Formula	System	Theory	Remark	W 4f7/2 binding energy (referenced to the Fermi level, calibrated to one measured line) [eV]	ΔBE(W 4f7/2) vs. the substrate peak [eV]	Initial-state component of the W 4f7/2 binding energy shift with respect to the substrate line [eV]	W 4f7/2 XPS shift due to final-state effects, measured from the substrate's own peak [eV]
p(2×1)-O/W(110) (0.5 ML, threefold hollow)	surface W atom (bonded to 2 O and 10 W, and to Cl of the adsorbate; 1.1 Å below the adsorbate-free surface's top heavy atom; one of 2 alike) beside the adsorbed product of the step HfCl4 → HfCl3* + Cl*, adsorption density 0.88 nm⁻²	r2SCAN ΔSCF on r2SCAN+rVV10 geometries	its lab check passed, but had no case like this; the product may have lower forms	31.80	0.41	0.50	-0.09